Calculated properties

Within PBEsol, the neutral O_i defect in Ti3S5Te in P3m1, trigonal (36-atom cell, from the pure elements) (remark: doubtful: it includes the strain energy of another functional's geometry) is found to have a defect formation enthalpy ΔH_f of -0.9 eV.
Within r²SCAN, the neutral v_Y defect (12-fold site) in Y6Ga2Al in P-62m, hexagonal (27-atom cell, from the pure elements) is found to have a defect formation enthalpy ΔH_f of 1.6 eV.
Within rMS-RPBEl, a neutral Pt-on-Nb antisite in Nb2PtPd9 in P4/mmm (24-atom cell, from the pure elements) (remark: doubtful: it includes the strain energy of another functional's geometry) is found to have a defect formation enthalpy ΔH_f of 1.7 eV.
Within r²SCAN+SOC, the neutral B_i defect in MgPt5Ga in P4/mmm, tetragonal (28-atom cell, from the pure elements) is found to have a defect formation enthalpy ΔH_f of -0.6 eV.